Formula	Case	Method	Remark	In 3d binding energy relative to the average for indium in the defect-free film [eV]
amorphous form of InGaZnO₄	In atom (with a share of the trapped electrons; neighbours O at 2.16, 2.16, 2.21 and 2.28 Å; nearest metal In at 3.07 Å; 2.03 Å from the defect) at an O vacancy (charge 0; the missing O was bonded to 3 In and 1 Ga; nearest metals In at 1.8 Å, In at 2.0 Å, In at 2.2 Å, Ga at 2.4 Å and Ga at 3.3 Å)	r2SCAN ΔSCF	not checked against measurements; a learned potential made the glass	-0.35
amorphous 3:1:2 indium-gallium-zinc oxide	In atom (neighbours O at 2.03, 2.24, 2.25 and 2.28 Å; H at 1.74 Å; nearest metal Zn at 2.99 Å; 1.74 Å from the defect) at interstitial H (charge -1; as H on metal; nearest metals In at 1.7 Å, Zn at 2.4 Å, Zn at 2.4 Å, Zn at 2.5 Å and In at 2.8 Å)	r2SCAN ΔSCF	not checked against measurements; a learned potential made the glass; usually not the lowest form at this charge; without the cell's charged background, about 0.2 eV higher per unit of positive charge	0.11